Calculated properties

With BLYP+D3, we obtain for Ag3AsS4(100) in No. 31 (thickness t = 3.9 Å) (remark: doubtful: it includes the strain energy of another functional's geometry) a surface energy σ of 0.79 J m-2.
Calculations on the (11-20) surface of KHS in R3m (4.9 Å film) with DFT (PBEsol) yield an electron affinity χ of 1.83 eV.